At the rev-vdW-DF2 level, SiH2I2* → SiHI2* + H* on the Si-terminated (10-11) surface of hexagonal MoSi2 (remark: the saddle is mainly another motion than the bond's breaking; further bonds break past the saddle) shows a Si-H distance in the transition state (breaking bond) of 1.52 Å, a magnitude of the transition state's imaginary frequency (rigid slab) of 14 cm-1, a net Bader charge on the adsorbate in the transition state of -0.02 e and a zero-point correction to the forward barrier of -0.04 eV.
According to r²SCAN on HSE06 geometries, a hydrogen interstitial defect next to a boron-for-silicon substitution (H(i)–B(Si)) in sinoite (Si2N2O) (charge +1, spin 1/2, about C1 symmetry, nucleus: N with 1 B at 1.52 Å and 2 Si at 1.73 to 1.74 Å, 2.57 Å from the atom with the most spin) has a quadrupole coupling eQVzz/h of ¹⁴N of -1.67 MHz and a net spin on the atom (in its Voronoi cell) of 0.110 electrons.
At the r2SCAN level, an O atom (bonded to 1 In, 2 Ga and 1 Zn; 3.49 Å from the defect) at interstitial H (charge -1; as H on metal; nearest metals Zn at 1.6 Å, In at 2.0 Å, Zn at 2.5 Å, Zn at 2.5 Å and Ga at 3.0 Å) in amorphous InGaZnO4 (remark: not checked against measurements; a learned potential made the glass; usually not the lowest form at this charge; without the cell's charged background, about 0.2 eV higher per unit of positive charge; with the core hole its sign may differ) shows an initial-state O 1s binding-energy shift (relative to its element's mean in the defect-free film) of -0.15 eV and an initial-state O 1s binding-energy shift (relative to the same atom without the defect) of -0.11 eV.
At the harmonic transition-state theory on rev-vdW-DF2 level, the reaction Ir(EtCp)* + H* → Ir* + EtCpH* on Si-terminated IrSi(011) (axes b < a < c) (EtCpH: 1-ethylcyclopentadiene) (remark: this method missed its lab check on barriers; the saddle is only one stage's, and another may be higher; a much lower path may exist; DFT didn't follow the whole path) shows a log10 of the forward rate constant in s⁻¹ (200 °C, per site at unit coverages) of -12.9, a log10 of the forward rate constant in s⁻¹ (300 °C, per site at unit coverages) of -8.5, a log10 of the forward rate constant in s⁻¹ (400 °C, per site at unit coverages) of -5.4 and a log10 of the backward rate constant in s⁻¹ (300 °C, per site at unit coverages) of 2.5.
At the scalar-relativistic MP2 level, a pair of neutral V and Tl atoms in vacuum (lowest electronic state found, relative to the separate atoms) (remark: not checked against measurements; lacks spin-orbit coupling, which matters here) shows an interaction energy (1.6 Å apart) of 16.44 eV, an interaction energy (1.8 Å apart) of 6.880 eV, an interaction energy (2 Å apart) of 2.517 eV, an interaction energy (2.2 Å apart) of 0.526 eV and an interaction energy (2.4 Å apart) of -0.499 eV.
According to PBEsol, the band of the antisymmetric Ge-H stretch of GeH3 bonded to Ge (4 modes per cell) at the reacting site after the step Ge2H6(g) → GeH3* + GeH3* (at the two atoms of one dimer (bare Ge and bare Ge)) on H/Si(001)-(2×1) (fully covered apart from the reacting sites) (2.4 nm² cell) (remark: the product may have lower forms) has a mean length of the stretching bonds of 1.536 Å.
According to r2SCAN, wurtzite Al0.67Sc0.33N with Ca on 4.17% of the cation sites and Ti on 4.17% of the cation sites (stress-free, one quasi-random Al28Sc16Ti2Ca2N48 cell) (remark: the same calculation in HSE06 missed its lab check) has a calculated band gap (counting any defect levels) of 2.80 eV.
At the r²SCAN+rVV10 level, the band of the wag of NH2 bonded to Mo (mixed with the Mo-N stretch of NH2 bonded to Mo; one mode per cell) at the reacting site after the step N-MoCl4* + NH3 → N-MoCl3(NH2)* + HCl (earlier: MoCl5 binds at N-H and loses Cl as HCl; one surface proton had also moved) on β-phase Si3N4 (0001) surface with areal densities of 6.0 NH2/nm² and 6.0 NH/nm² (1.5 nm² cell) (remark: the product may have lower forms; less sure, as it couples to atoms that were held) shows a share of the named motion in the band of 72 %.
According to ωB97M-V//r²SCAN+rVV10, ZrCp(NMe2)3 adsorbed on fluorinated α-Al2O3(0001), with 15.3 bridging F per nm² (coverage 0.73 per nm², intact) (remark: not checked against measurements) has an adsorption energy (negative if bound) of -0.68 eV.
At the DD-r²SCAN level, a copper-for-hafnium substitution (Cu(Hf)) in monoclinic HfO2 in P2_1/c (in its lowest form at each charge) (remark: the supercell may bias an open shell's anisotropy; not checked against measurements) shows a slope of the formation energy with tensile biaxial strain in the (001) plane (charge -2, Fermi level at the valence band top) of -103 meV/% and a slope of the formation energy with tensile strain under uniaxial stress along [100] (charge -2, Fermi level at the valence band top) of -75 meV/%.
At the transition-state theory on rev-vdW-DF2//r²SCAN+rVV10 level, the reaction C3H9Si* + H2 → C3H10Si + H* at a full inhibitor layer of (dimethylamino)trimethylsilane (bound by SiMe3(NMe2) + H* → SiC3H9* + C2H7N; 2.7 per nm²) on amorphous WO3 with an OH density of 4.1 nm⁻², as a model of native W oxide (1.46 nm² cell, gas at 10 Pa) (remark: r2SCAN+rVV10 missed its lab check on layers' densities and losses; a higher saddle may lie on the way; one patch of a glass that a learned potential made) shows a Arrhenius activation energy of the reaction from the adsorbed state (250 °C) of 2.24 eV, a log10 of the rate constant of the reaction from the adsorbed state in s⁻¹ (250 °C) of -10.5, a log10 of the reverse rate constant in s⁻¹ (250 °C) of 2.4 and a log10 of the reaction probability per collision (250 °C) of -23.5.
According to r²SCAN on r²SCAN+rVV10 geometries, the adsorbed product of the step O-H* + O-Zr(C5H5)(NMe2)2* → (O)2Zr(C5H5)(NMe2)* + HNMe2 (earlier: ZrCp(NMe2)3 binds at O-H and loses NMe2 as HNMe2) on amorphous SiO2 surface at a coverage of 4.1 OH per nm² (coverage 0.69 per nm²) (remark: one small patch, and a learned potential made the glass; the surface is metastable, as it has a lower form; the product may have lower forms) has a shift of the vacuum level by the adsorbate (relative to the adsorbate-free surface) of -0.76 eV.
At the r2SCAN level, the (110) APB in CdTe in F-43m (after sliding sideways from the ideal structure, with 2×10²⁰ free electrons per cm³) (remark: not checked against measurements) shows a fault energy of 947 mJ/m².
According to r²SCAN+rVV10//rev-vdW-DF2, an adlayer of atomic N on Al-terminated γ-TiAl(110) (1.37 nm² cell) (remark: not checked against measurements; the surface itself rearranges; lies above a mixture of thinner and denser layers in rev-vdW-DF2; the slab's lower magnetic state isn't used) has a mean formation energy per adsorbate (6.6 per nm², against N2(g)) of -1.83 eV and a mean formation energy per adsorbate (8.8 per nm², against N2(g)) of -1.77 eV.
According to r2SCAN, fcc Ir Σ11 (113)[1-10] symmetric tilt grain boundary containing Si solute (one solute atom per 0.86 nm²) (remark: not checked against measurements) has a free-surface segregation energy from a substitutional site in bulk Ir (negative if bound) (solute at its most stable site on either fracture surface) of -1.89 eV.
At the r2SCAN level, an O atom (bonded to 2 In and 1 Zn; 3.03 Å from the defect) at an O vacancy (charge 0; the missing O was bonded to 1 In, 1 Ga and 1 Zn; nearest metals Ga at 1.6 Å, Zn at 1.7 Å, In at 2.3 Å, In at 3.0 Å and Zn at 3.1 Å) in amorphous In-Ga-Zn oxide (In:Ga:Zn = 4:2:3) (remark: such values missed their lab check; a learned potential made the glass) shows a quadrupole coupling C_Q of ¹⁷O of 5.16 MHz and a field-gradient asymmetry η of 0.32.
At the RPBE level, the Σ51 (551)[1-10] symmetric tilt grain boundary in fcc Cu (remark: not checked against measurements) shows a work of separation of 1.99 J/m².
According to rev-vdW-DF2, the transition state for diffusion of H into the Si-terminated C54-TiSi2(111) surface (axes a < b < c, the most weakly bound atom of an adsorbed layer of 10.3 H atoms/nm² (7 per cell), with the others left on the surface, between its most stable site on the surface and that up to 2.15 Å deep) (remark: the clean surface is partly reconstructed; the layer reconstructs the surface, and other reconstructions may be lower) has a height of H above the clean surface's top atoms of -3.17 Å, a distance from H to the nearest Si of 1.69 Å, a distance from H to the nearest Ti of 1.74 Å, a distance from H to the nearest other H of the layer of 3.92 Å and a Bader charge of H of -0.69 e.
According to PBEsol, an iron-for-aluminum substitution (Fe(Al)) in θ-CuAl2 in I4/mcm (remark: not checked against measurements) has a relaxation volume of -6.4 Å³, a local moment on the solute of 2.3 μB, a change in the total moment from the defect of 2.5 μB, a slope of the formation energy with tensile biaxial strain in the (001) plane of 16 meV/% and a slope of the formation energy with tensile strain under uniaxial stress along [100] of 5 meV/%.
According to ωB97X-D3(BJ), the transition state of the gas-phase reaction MoO2Br2 + Si(NH2)(OSiH3)3 → MoO(NHSi(OSiH3)3)(OH)Br2 (singlet path; second reactant: a molecular model of an amino group on oxide; surface modeled: silicon oxynitride) (remark: another of the model's groups binds in the highest saddle, which may lie too low) has a H-N distance (breaking bond) of 1.42 Å, a H-N Mayer bond order (breaking bond) of 0.26, a Mo-N distance (forming bond) of 2.19 Å, a Mo-N Mayer bond order (forming bond) of 0.69, a H-O distance (forming bond) of 1.12 Å and a H-O Mayer bond order (forming bond) of 0.61.
At the LAK + Landauer transport level, Ag solute at the Σ9 (114)[1-10] STGB in bcc Mo (substituting for Mo, 4.75 solute atoms per nm²) (remark: the same calculation in r2SCAN missed its lab check on pure metals' clean boundaries; may not be converged) shows a specific resistance added to the clean boundary's of 0.228 fΩ m², a specific resistance of 1.19 fΩ m², a mean electron reflection probability of 58.5 % and a Landauer conductance per area of 0.4926 ×10¹⁵ S/m².
At the ωB97X-D3(BJ) level, the gas-phase formation of MoO(SiHCl2)Cl3 and HCl from MoOCl4 and SiH2Cl2 by silylation shows a Mo-Si distance (new bond in the first product) of 2.55 Å, a Mo-Si Mayer bond order (new bond in the first product) of 0.83, a Hirshfeld charge on the Mo in the first product of 0.69 e, a H-Cl distance (new bond in the second product) of 1.28 Å and a H-Cl Mayer bond order (new bond in the second product) of 0.99.
According to PBEsol ΔSCF on r²SCAN+rVV10 geometries, a C atom (in C5H5Ru; bonded to H, 2 C and Ru; one of 5 alike) of the adsorbed product of the step RuCp2 → Ru(C5H5)* + C5H5* on TiN(100) (clean surface) (coverage 0.86 per nm²) (remark: not checked against measurements; the product may have lower forms) has a core-level C 1s binding-energy shift (relative to C bonded to H, 2 C and Ru in gaseous RuCp2, after adding the adsorbate-free surface's work function) of -2.49 eV.
At the r²SCAN-D4/SMD//B3LYP-D4 level, the cleavage of the B–F bond of [B(OH)2F-F]⁻ by OH⁻ in water (3 further explicit waters, etchant at 1 mol/L, dissociative path) (remark: this method missed its lab check; the change with temperature is unreliable; continuum solvation is poor at so high a charge) shows a log10 of the Eyring rate per bond in s⁻¹ (80 °C, 1 mol/L of etchant) of 1.7.
At the PBEsol ΔSCF on HSE06+D3(BJ) geometries level, an Al atom (bonded to 4 O at 1.75 to 1.88 Å and 1 Sn at 2.97 Å; 0.8 Å into the amorphous Al2O3 from the interface) in a stack of non-crystalline Al2O3 on (001)-oriented SnO (remark: atoms' shifts narrowly missed their lab check; one small model of the interface; the frozen core made Al's shifts 12% off in test molecules) shows a core-level Al 2p binding-energy shift (relative to the mean line inside the amorphous Al2O3) of -0.82 eV, an initial-state part of the Al 2p shift (relative to the mean line inside the amorphous Al2O3) of -0.21 eV and a final-state (screening) part of the Al 2p shift (relative to the mean line inside the amorphous Al2O3) of -0.61 eV.
At the r2SCAN level, Si3Ge:As (P-4m2, [As] = 2.5×10²⁰ cm⁻³, 2.08% of Ge sites) (ordered alloy, periodic array of neutral dopants, at the undoped r2SCAN lattice, no spin-orbit coupling) (remark: the same calculation in HSE06 missed its lab check; the sampled k-points may miss some valleys) shows a Fermi level above the valence band edge of 0.769 eV, an optical effective mass of the electrons of 0.437 m_e and a unscreened plasma energy of 0.890 eV.
At the r²SCAN+rVV10 level, layered hexagonal phase of Al0.75Sc0.25N with a gallium cation fraction of 16.7%, constrained to stay flat (clamped to the wurtzite phase's (0001) plane at +2% biaxial strain, one quasi-random Al28Sc12Ga8N48 cell) shows a mean Bader charge of Al of 2.52 e, a mean Bader charge of Ga of 1.71 e, a mean Bader charge of Sc of 1.87 e and a mean Bader charge of N of -2.22 e.
At the ωB97X-D3(BJ) level, gaseous Ti(NHMe)(OMe)3⁺ (doublet, cation of: trimethoxo(methylamido)titanium) shows a zero-point energy of 4.871 eV.
According to ωB97M-V/C-PCM//B3LYP-D4, Si-C bond breaking by F⁻ in the water-solvated Si(OH)2F-CH3 cluster model of a low-dielectric-constant organosilicate (3 further explicit waters, etchant at 1 mol/L, associative path) (remark: this method missed its lab check) has a Gibbs energy of the reactant complex relative to the separated reactants (25 °C) of 10.3 kJ/mol, a Gibbs energy of the first transition state relative to the separated reactants (Si-F forms, 25 °C) of 34.4 kJ/mol, a Gibbs energy of the intermediate relative to the separated reactants (adduct, 25 °C) of 15.0 kJ/mol, a Gibbs energy of the second transition state relative to the separated reactants (Si-C breaks and 2 H transfers, 25 °C) of 162.7 kJ/mol and a Gibbs energy of the product complex relative to the separated reactants (25 °C) of -89.2 kJ/mol.
According to ωB97M-V//ωB97X-D3(BJ), the electron-induced loss of a singly charged bromine cation from gas-phase CHF2Br leaving neutral CHF2 and 2 free electrons has a thermochemical threshold energy at 0 K of 14.63 eV.
According to HISS, an O vacancy with added H near the interface of amorphous HfO2 on amorphous In3GaZn2O8 (6.4 Å into the amorphous In3GaZn2O8 from interface 1) (remark: one site in one model; the glass itself may hold the carrier; the passivant doesn't stay bonded at the defect; a nearby site is lower; a lower state of another sort isn't counted; the same calculation in HSE06 missed its lab check) has a transition level above valence band of amorphous In3GaZn2O8 (+3/+1) of 3.16 eV.
At the ωB97M-V/SMD//B3LYP-D4 level, the first transition state in the aqueous cleavage of the Si-C bond of SiF3-CH3 (a cluster model of a low-k organosilicate) by OH⁻ (1 further explicit water, etchant at 1 mol/L, associative path; at this point: Si-O forms and H transfer) shows a Si-C Wiberg bond order (bond to the leaving group) of 0.85, an intrinsic atomic orbital charge on the central Si of 2.01 e, an intrinsic atomic orbital charge on the leaving C of -0.96 e and a Si-O Wiberg bond order (forming bond) of 0.06.